First-principles data

According to DFT (PBE), ThCr2Si2-type BaRu₂As₂(101) surface (4.0 Å film) has an E_vac − E_CBM of 4.14 eV.

At the HSE06@PBE level, the (010) surface of orthorhombic MgSiN2 (Pna21) (12.9 Å film) shows an E_vac − E_CBM of 2.11 eV.

According to PBE+D3, a sheet of AuBr (P42/ncm) (1 layer) has an E_vac − E_CBM of 2.85 eV.

At the HSE06 hybrid DFT level, an ultrathin sheet of CrBr₃ (No. 148) (2 layers) shows an E_vac − E_CBM of 4.51 eV.

At the AM05 level, Pb₃Se₂Te(010) surface (No. 15) (13.2 Å film) shows an E_vac − E_CBM of 3.82 eV.

At the DFT (PBEsol) level, ordered In₀.₅Ga₀.₅As₀.₅Sb₀.₅(112̄0) surface (No. 160) (4.4 Å film) shows an E_vac − E_CBM of 3.66 eV.

According to HSE06@PBE, an ultrathin sheet of WSSe (No. 160) (1 layer) (remark: doubtful) has an E_vac − E_CBM of 3.64 eV.

Measurements on SnS (Pnma) find an electron affinity of 3.65 eV (single crystal, 300 K, XPS and IPES). At the HSE06@PBE level, an ultrathin sheet of α-SnS (1 layer) shows an E_vac − E_CBM of 2.81 eV.

According to DFT (PBE), ScCuTe₂(112̄0) surface (No. 156) (4.2 Å film) has an E_vac − E_CBM of 4.00 eV.

At the r²SCAN+rVV10 level, an ultrathin sheet of HfSSe (No. 12) (3 layers) shows an E_vac − E_CBM of 5.15 eV.

At the r2SCAN meta-GGA level, 3R-CuInO₂(112̄0) surface (8.4 Å film) shows an E_vac − E_CBM of 4.02 eV.

According to DFT (PBEsol), the (110) surface of rock-salt CsCl (Fm-3m) (17.5 Å film) has an E_vac − E_CBM of 1.30 eV.

According to r2SCAN meta-GGA, Ge₂Si(001) surface (No. 15) (9.7 Å film, hydrogen-capped) has an E_vac − E_CBM of 3.46 eV.

At the DFT (PBE) level, ordered Mg₀.₅Zn₀.₅O(112̄0) surface (No. 156) (9.8 Å film) shows an E_vac − E_CBM of 3.59 eV.

According to r2SCAN meta-GGA, tetragonal YOCl(100) surface (No. 129) (9.8 Å film) has an E_vac − E_CBM of 1.34 eV.

At the PBE0@PBE level, CaCd₂As₂(112̄0) surface (No. 164) (8.9 Å film) shows an E_vac − E_CBM of 3.39 eV.